[HISS] nitrogen substituting for oxygen near the interface of amorphous SiO2 on amorphous InGaZnO4, model 2, 6.4 angstroms inside the InGaZnO4 (amorphous) from interface 1 (remark: one site in one model; a metastable level in HSE06; the same calculation in HSE06 missed its lab check): 0/-1 CTL referenced to the VBM of amorphous InGaZnO4 = 1.81 eV
[HISS] O vacancy plus added H and F near the interface between amorphous Al2O3 and the amorphous InGaZnO4 beneath it, 0.7 angstroms inside the InGaZnO4 (amorphous) from interface 2 (remark: one site in one model; one charge is only metastable; the glass itself may hold the carrier; an unsure charge correction; the same calculation in HSE06 missed its lab check): +2/0 CTL referenced to the VBM of amorphous InGaZnO4 = 4.12 eV